[DFT (PBEsol)] hydroxylated α-cristobalite SiO2(101) (single silanols, 4.9 OH/nm²), band of the S-H stretch of SH bonded to Hf (one mode per cell) at the reacting site after the step O-HfBr3* + H2S → O-HfBr2(SH)* + HBr (earlier: HfBr4 binds at O-H and loses Br as HBr), 1.6 nm² cell (remark: the product may have lower forms): average length of the stretching bonds = 1.359 Å
[rev-vdW-DF2] hydroxylated (-111)-oriented monoclinic HfO2 surface with 2.3 × 10¹⁴ terminal and 2.3 × 10¹⁴ bridging OH per cm², band of the symmetric Hf-O stretch of O bonded to two Hf and Mo (mixed with the antisymmetric Mo-F stretch of F bonded to Hf and Mo; Hf-O stretch of OH bonded to two Hf; one mode per cell) at the reacting site before the step O-MoF5* + H2O → O-MoF4(OH)* + HF (earlier: MoF6 binds at O-H and loses F as HF), 1.3 nm² cell (remark: other bonds also changed, which the equation doesn't show): average length of the stretching bonds = 2.168 Å
[rev-vdW-DF2] bare molybdenum (110) substrate, band of the symmetric Mo-Si stretch of SiH bonded to three Mo (2 modes per cell) at the reacting site after the step Si2H6 → SiH3* + SiH3*, 1.1 nm² cell (remark: the product may have lower forms): average length of the stretching bonds = 2.533 Å
[DFT (PBEsol)] (0001) surface of β-Si3N4 bearing 6.0 NH2 and 6.0 NH per square nanometer, band of the Hf-N stretch of NH2 bonded to Hf (one mode per cell) at the reacting site before the step N-Hf(NH2)(NEtMe)2* + NH3 → N-Hf(NH2)2(NEtMe)* + HNEtMe (earlier: Hf(NEtMe)4 binds at N-H and loses NEtMe as HNEtMe, then NH3 replaces the grafted group's NEtMe with NH2, releasing HNEtMe), 1.5 nm² cell: average length of the stretching bonds = 2.103 Å
[rev-vdW-DF2] clean 2×1-reconstructed Si(001) surface, band of the Si-Cl stretch of Cl bonded to Si (one mode per cell) at the reacting site after the step SiH3Cl(g) → SiH2Cl* + H* (at neighbouring atoms of two dimers in one row (bare Si and bare Ge)), 2.4 nm² cell (remark: the product may have lower forms): average length of the stretching bonds = 2.079 Å